DFT results

At the rev-vdW-DF2 level, an ordered monolayer of the sulfonic acid C12H26O3S (R-SO3H → RSO3* + H*, R = dodecyl, H* on a surface anion) on pristine (10-10) face of GaN (molecules packed at 3.04 per nm², 1 to a cell) (remark: not checked against measurements) shows an average reaction energy per adsorbate (uncoated surface and gas as reference, negative = favourable) of -4.70 eV and an area-normalized reaction energy with respect to the uncoated substrate and the vapor (negative values favorable) of -14.3 eV/nm².

At the r²SCAN level, an In atom (bonded to 6 O; 3.60 Å from the defect) at an O vacancy (charge 0; the missing O was bonded to 3 In and 1 Ga; nearest metals In at 1.7 Å, In at 2.0 Å, Ga at 2.4 Å, In at 2.7 Å and In at 3.6 Å) in amorphous In-Ga oxide (In:Ga = 3:1) (remark: such values missed their lab check, which had only other elements; a learned potential made the glass) shows an indium-115 quadrupolar coupling C_Q of 191 MHz and an electric-field-gradient (EFG) asymmetry η of 0.69.

According to r2SCAN on HSE06 geometries, the Y–vacancy complex (Y_Al–Vac_N) in aluminum nitride (charge +2, spin 1/2, about Cs symmetry, nucleus: N with 4 Al at 1.82 to 1.91 Å, 1.82 Å from the atom with the most spin, mean of 2 alike) (remark: in a test radical the isotropic part was over 25% off the all-electron value) has an isotropic hyperfine parameter A_iso of ¹⁴N of 6.17 MHz and a nitrogen-14 anisotropic hyperfine parameter (A∥ − a)/2 of 1.71 MHz.

According to transition-state theory on PBEsol with r2SCAN+rVV10's prefactor, a lone tungsten adatom on a pseudomorphic Zn monolayer film on Cu(100) (remark: not checked against measurements; the adatom is metastable, as it's lower once it enters or rearranges the surface; functionals disagree on its spin; the added element's arrangement is assumed; the prefactor is assumed, and may be tenfold off) has a single-path rate of place exchange between adatom and surface atom at 25 °C of 7.8e+09 s⁻¹, a single-path rate of place exchange between adatom and surface atom at 100 °C of 2.4e+10 s⁻¹ and a single-path rate of place exchange between adatom and surface atom at 250 °C of 8.6e+10 s⁻¹.

At the HSE level, the C–Ga complex (C_O–Ga_In) in bixbyite indium(III) oxide (ground-state structure at each charge state q) (remark: the supercell may bias an open shell's anisotropy; not checked against measurements) shows a Fermi level above EV at which the stable charge state changes between +3 and +2, for a hydrostatic volume change of -1.5% of 2.197 eV, a Fermi level above EV at which the stable charge state changes between +3 and +2, for a hydrostatic volume change of +1.5% of 2.298 eV, an Ev-referenced +3/+2 charge-state transition energy at -2% biaxial strain in the (001) plane, most favourable orientation of 2.090 eV, an Ev-referenced +3/+2 charge-state transition energy at +2% biaxial strain in the (001) plane, most favourable orientation of 2.287 eV, a CTL (+3/+2) from the valence band edge at -1% strain, [110] uniaxial loading, most favourable orientation of 2.220 eV and a CTL (+3/+2) from the valence band edge at +1% strain, [110] uniaxial loading, most favourable orientation of 2.251 eV.

At the RPBE//rev-vdW-DF2 level, the reaction Al(N(CH3)2)2(Cp)* → Al(N(CH3)2)2* + (Cp)* on Al/Cu-terminated η2-CuAl(001) (axes b < c < a) (remark: an adsorbate's ring lies on the surface, and has nearly left its metal; the barrier may be too low, as DFT didn't follow the whole path) shows an Ea from the adsorbed reactant of 0.47 eV.

At the PBEsol on HSE06 geometries level, the C–Ti complex (C_Si–Ti_Si) in beta-silicon nitride (charge +1, spin 1/2, about C1 symmetry, nucleus: N with 3 Si at 1.73 Å, 2.8 Å from the atom with the most spin) shows an isotropic hyperfine parameter A_iso of ¹⁴N of 0.85 MHz, a nitrogen-14 anisotropic hyperfine parameter (A∥ − a)/2 of 1.40 MHz, a ¹⁴N nuclear quadrupole coupling constant of -2.11 MHz and a net unpaired spin inside the atomic Voronoi polyhedron of 0.023 electrons.

At the rev-vdW-DF2 level, the reaction Rh(CH2CHCHCH2)(Cp)* → Rh(Cp)* + CH2CHCHCH2* on Rh(211) precovered with 7.9 NH per nm² (slab area 1.78 × 10⁻¹⁴ cm² per cell) (remark: this method missed its lab check on clean surfaces' barriers) shows an Ea from the adsorbed reactant of 0.64 eV and a transition-state energy referenced to the vapour-phase reactant of -0.32 eV.

At the r2SCAN on HSE06 geometries level, Si on Hf's site next to Zr on Hf's site in HfO2 (space group Pca21) (charge -1, spin 1/2, about C1 symmetry, nucleus: O with 1 Si at 1.68 Å and 2 Hf at 2.17 to 2.22 Å, 1.68 Å from the atom with the most spin) (remark: the electron may be partly the host's own; the sign means little, as η is near 1) shows an electric quadrupole interaction constant eQV_zz/h of O-17 of 3.09 MHz.

At the PW6B95-D3(BJ)//ωB97X-D3(BJ) level, the reactant complex of the gas-phase ligand exchange GaH(CH3)2 + AlH3 → GaH2(CH3) + AlH2(CH3) (singlet) (remark: not checked against measurements) shows a H(298 K) − ΣH(free reactants, 298 K) of -129.4 kJ/mol.

According to r²SCAN, CuBe (space group Pm-3m) (pure shear stress on the (110) plane in the [001] direction) (remark: past the first instability in r2SCAN) has a strain normal to the shear plane at 14% shear strain of 3.4 %, a strain normal to the shear plane at 17.5% shear strain of 4.8 %, a strain normal to the shear plane at 21% shear strain of 6.3 %, a strain normal to the shear plane at 24.5% shear strain of 7.9 % and a strain normal to the shear plane at 28% shear strain of 9.3 %.

At the GGA-PBEsol level, the band of the bend of OH bonded to two Zn (one mode per cell) at the reacting site after the step O-H* + O-SiH3* → (O)2SiH2* + H2 (earlier: SiH3(NiPr2) binds at O-H and loses NiPr2 as HNiPr2) on a-InGaZnO4 terminated by OH at an areal density of 6.9 nm⁻² (computational cell 1.2 nm² in area) (remark: not checked against measurements; one small patch, and a learned potential made the glass; the product may have lower forms; rough, from few k-points) shows an absolute IR intensity A per cell (E ∥ surface, both directions summed) of 210 km/mol.